DFT results

Mg-Ru-Zn compound MgRu2Zn (I4/mmm, #139) / r2SCAN / calculated band-gap energy: 0.0 eV
CuMgInTe3 (Cm) / HSE06 / calculated band-gap energy: 1.4 eV
Gd2CF2 (P-3m1, #164) / r2SCAN / calculated band-gap energy: 1.4 eV
B3 zinc monoxide / HSE06 / calculated band-gap energy: 2.4 eV [experiment: band gap 3.27 eV (zinc blende)]